A15 Nb₃Si, under 8 GPa pressure by PW91 → computed band gap 0.00 eV; vs observed: Nb3Si (A15, Pm-3n) at ambient pressure: band gap 0 eV (a metal, no gap)
BST50 (Fm3̄m, cubic), (001) plane strained biaxially by +0.5% by PBEsol → volume 12.3 Å³/atom
AuCsC₂N₂ (R3̄, rhombohedral) by PBEsol → energy of formation -0.04 eV/atom
Sn₃Ge (C2/c, monoclinic) by GFN1-xTB (tight binding) → volume 21.1 Å³/atom
Ta₂SrBaO₆ (P4/mmm, tetragonal) by RPBE → density of states within about 0.2 eV of the Fermi level 0.248 states/eV per atom
ZnMn₃F₈ (P4̄2m, tetragonal), +1.2% [001] uniaxial strain by PBEsol → lattice constant a 5.147 Å, lattice constant c 5.233 Å, density 4.577 g/cm³, mean distance to the nearest neighbour 2.061 Å, shortest distance from Mn to its first shell of neighbours 2.142 Å, longest distance from Mn to its first shell of neighbours 2.367 Å
Ni₂CoSi₆ (P3̄m1, trigonal), -1.2% [0001] uniaxial strain by PBEsol → density of states within about 0.2 eV of the Fermi level 0.173 states/eV per atom, uniaxial stress, positive in tension -3.876 GPa
Al4TeSe2S, sheet, +1.5% biaxial strain in its plane by PBE+D3(BJ) (remark: doubtful) → ionization energy 5.70 eV
In2ScAlN4 (P3m1) by SevenNet-0 (machine-learned potential) → elastic constant C44 45.31 GPa
L10 FeNi, under 9 GPa pressure by PBEsol → change in volume -3.866 %
MgSnO₂ (P4mm, tetragonal) by HSE06@PBE → computed band gap 2.26 eV
MoCaPb₂O₆ (Fm3̄m, cubic) by r²SCAN → volume 14.3 Å³/atom